At the HSE06+D3(BJ) level, TaW3S2Se6 in #187 shows an electronic density of states near the Fermi level (within about 0.4 eV) of 0.139 states/eV per atom, a shear modulus (VRH average) of 51.15 GPa, an aggregate Young's modulus Y (VRH) of 123.9 GPa, a single-crystal elastic constant C11 of 230.0 GPa, a single-crystal elastic constant C12 of 55.87 GPa and a single-crystal elastic constant C13 of 13.65 GPa.
According to r2SCAN-L, S_N (site 2 of 2) in Zr4AuN3 in #194 (sublattice concentration 1/18) has an electronic density of states near the Fermi level (within about 0.4 eV) of 0.440 states/eV per atom.
At the r2SCAN meta-GGA level, F_C (6-fold site) in Nb2VCN2 in #156 (sublattice concentration 1/8) shows an electronic density of states near the Fermi level (within about 0.4 eV) of 0.384 states/eV per atom.
According to MS1, MoCr4Pt in F-43m has an electronic density of states near the Fermi level (within about 0.4 eV) of 0.914 states/eV per atom.
At the HSE06 hybrid DFT level, a neutral Ni-on-Al antisite (next to 6 Al, 2 Co, 2 Ir and 4 Ni) in IrCoNi4Al6 in I4mm (24-atom cell) shows an electronic density of states near the Fermi level (within about 0.4 eV) of 0.372 states/eV per atom.
According to HSE06 hybrid DFT, TiV7 in #166 has an electronic density of states near the Fermi level (within about 0.4 eV) of 1.294 states/eV per atom.
According to MVS, Rh_Co in TaRuCoPt in #47 (sublattice concentration 1/8) has an electronic density of states near the Fermi level (within about 0.4 eV) of 0.772 states/eV per atom.
According to OFR2, Ca3LaAl8 in #160 has an electronic density of states near the Fermi level (within about 0.4 eV) of 0.517 states/eV per atom.
At the r2SCAN+SOC level, Ca_Sr in SrPdSn3 in #107 (sublattice concentration 1/5) shows an electronic density of states near the Fermi level (within about 0.4 eV) of 0.297 states/eV per atom.
According to r2SCAN+rVV10, Al_Ni (site 3 of 5) in Ni7Cu5 in #25 (sublattice concentration 1/21) has an electronic density of states near the Fermi level (within about 0.4 eV) of 0.858 states/eV per atom, a spin polarisation in the vicinity of the Fermi level of -56.82 %, a total spin moment per cell of 10.36 Bohr magnetons and a maximum spin magnetic moment on a single atom of 0.697 Bohr magnetons.
At the DFT (PBEsol) level, Hf_V (6-fold site) in NbV2 in #194 (sublattice concentration 1/24) shows an electronic density of states near the Fermi level (within about 0.4 eV) of 1.026 states/eV per atom.
At the SCAN+rVV10 level, W_Si in fluorite-type cobalt disilicide (sublattice concentration 1/16) shows an electronic density of states near the Fermi level (within about 0.4 eV) of 0.336 states/eV per atom.
According to r2SCAN meta-GGA, Sn substituting for Ga (site 1 of 3) in La2Pt3InGa4 in C222 (1 in 12) has an electronic density of states near the Fermi level (within about 0.4 eV) of 0.495 states/eV per atom.
According to rev-vdW-DF2, Bi_Ta (next to 3 Se and 3 Te) in TaWSe3Te in #156 (sublattice concentration 1/8) (remark: doubtful: the cells may differ in a second way, such as a distortion that only some of them made, so their differences needn't come from the stated change) has an electronic density of states near the Fermi level (within about 0.4 eV) of 0.353 states/eV per atom.
According to HSE06+D3(BJ), Ta4C2SeS3 in #6 has an electronic density of states near the Fermi level (within about 0.4 eV) of 0.200 states/eV per atom and an energy relative to the composition-weighted average of Ta2CS2 and Ta2CSe2 in their R-3m forms of 0.810 meV/atom.
According to r2SCAN meta-GGA, Zr2Ti3Ni2 in #12 has an electronic density of states near the Fermi level (within about 0.4 eV) of 1.044 states/eV per atom.
At the BEEF-vdW level, TaTiCo6 in #25 shows an electronic density of states near the Fermi level (within about 0.4 eV) of 1.087 states/eV per atom, a spin polarisation in the vicinity of the Fermi level of -48.22 % and a maximum spin magnetic moment on a single atom of 1.247 Bohr magnetons.
At the HSE06 hybrid DFT level, Ba3FeSb2O6 in #164 (remark: not the ground state) shows an electronic density of states near the Fermi level (within about 0.4 eV) of 0.191 states/eV per atom, a spin polarisation in the vicinity of the Fermi level of 13.70 % and a maximum spin magnetic moment on a single atom of 3.560 Bohr magnetons.
At the DFT (PBEsol) level, Sb_Sn in a sheet of ordered Sn0.5Ge0.5Se2 (16.7% Sb doping) shows an electronic density of states near the Fermi level (within about 0.4 eV) of 0.217 states/eV per atom.
According to r2SCAN meta-GGA, LaNi2Al3 in P6/mmm has an electronic density of states near the Fermi level (within about 0.4 eV) of 0.625 states/eV per atom.
According to r2SCAN+SOC, Ge substituting for Si in Pt2ZnSi2 in C2/m (8.33% Ge) has an electronic density of states near the Fermi level (within about 0.4 eV) of 0.255 states/eV per atom.
At the v2-sregTM level, Sn substituting for Ga in Ba2Mg6Ga3 in P31m (1 in 9) shows an electronic density of states near the Fermi level (within about 0.4 eV) of 0.640 states/eV per atom.
According to DFT (PBEsol), N_i^× in ZrNb2Fe9 in #166 (cell size N_atoms = 36) has an electronic density of states near the Fermi level (within about 0.4 eV) of 1.190 states/eV per atom, a spin polarisation in the vicinity of the Fermi level of -9.93 %, a total spin moment per cell of 26.59 Bohr magnetons and a maximum spin magnetic moment on a single atom of 1.709 Bohr magnetons.
At the HSE06 hybrid DFT level, v_Se^× in Sc4Sb3Se in #25 (cell size N_atoms = 32) shows an electronic density of states near the Fermi level (within about 0.4 eV) of 0.341 states/eV per atom.